Computed values

PBEsol run on otherwise H-covered Si(001)-2×1, band of the antisymmetric deformation of SiH3 bonded to Ge (2 modes per cell) at the reacting site after the step SiH4(g) → SiH3* + H* (at the two atoms of one dimer (bare Si and bare Ge)), 2.4 nm² cell (remark: not checked against measurements; the product may have lower forms) finished: infrared intensity (per cell, field normal to the surface) = 1.5 km/mol
PBEsol run on hydroxylated monoclinic HfO2(-111) slab carrying 2.3 bridging and 2.3 terminal OH groups per square nanometer, band of the O-H stretch of hydrogen-bonded OH bonded to two Hf (the 2nd highest in wavenumber of 3 such; one mode per cell) at the reacting site after the step (O)2HfCl2* + H2O → (O)2HfCl(OH)* + HCl (earlier: HfCl4 binds at O-H and loses Cl as HCl, then the grafted group loses Cl as HCl to another O-H), cell area 1.3 nm² (remark: not checked against measurements; the product may have lower forms; rough, from few k-points) finished: infrared intensity (per cell, summed over both in-plane directions) = 2100 km/mol